Formula & Case & Functional & Remark & Result \\
\hline
α-cristobalite SiO2(101) with 4.9 Q³ silanols/nm² & surface O atom (bonded to H and Si, and to Zr of the adsorbate; level with the adsorbate-free surface's top heavy atom) beside the adsorbed product of the step O-Zr(NMe2)3* → O-ZrH(NMe2)2* + MeN=CH2 (earlier: Zr(NMe2)4 binds at O-H and loses NMe2 as HNMe2), coverage 0.61 per nm² & PBEsol ΔSCF on r2SCAN+rVV10 geometries & its lab check passed, but had no case like this; the product may have lower forms & O 1s binding energy (referenced to the vacuum level of the adsorbate-free surface, calibrated to one measured line) 538.96 eV; O 1s BE shift from the substrate signal 1.02 eV \\
p(2×2)-O/Ir(111) (0.25 ML, fcc hollow) & O atom (in C5MoO5; bonded to C and Mo; one of 2 alike) of reacted Mo(CO)6 (split into C5MoO5 (on Ir and O) and CO (on Ir)), coverage 0.98 per nm² & PBEsol ΔSCF on r2SCAN+rVV10 geometries & its lab check passed, but had no case like this; other products may be lower & BE(O 1s) relative to the Fermi edge with single-line experimental calibration 531.11 eV \\
hydroxylated α-Al2O3(0001) surface with 15.3 bridging OH groups per nm² & surface O atom (bonded to H and 2 Al, and to Sn of the adsorbate; donating 2 H bonds to O; 0.1 Å above the adsorbate-free surface's top heavy atom) beside reacted SnF4 (split into F3HOSn (with OH from the slab, on O) and F (on Al)), coverage 0.73 per nm² & HSE06 ΔSCF on r2SCAN+rVV10 geometries & its lab check passed, but had no case like this; other products may be lower & O 1s binding energy (referenced to the vacuum level of the adsorbate-free surface, calibrated to one measured line) 536.95 eV; O 1s BE shift from the substrate signal 2.79 eV \\
chlorinated monoclinic HfO2(-111), with 2.3 terminal Cl and 6.9 bridging Cl per nm² & surface O atom (bonded to 3 Hf; 2.8 Å below the surface's top heavy atom; one of 9 alike) & r2SCAN ΔSCF on r2SCAN+rVV10 geometries & its lab check passed, but had no case like this & O 1s CEBE (vs. vacuum, calibrated to one measured line) 536.71 eV; O 1s BE shift from the substrate signal -0.34 eV; O 1s core-level shift excluding final-state screening, relative to the same line of the substrate -0.33 eV; relaxation contribution to the O 1s chemical shift with respect to the substrate peak -0.01 eV \\